Crystal  Space group  Case  Functional  Theoretical max. energy gap near EF [eV]  Theoretical energy separation between the highest filled and lowest empty states [eV]
Hg2Zn2S3Se  P3m1, trigonal  point defect V_S^{0} (next to 1 Hg and 3 Zn), 32-site supercell  HSEsol  0.938  0.938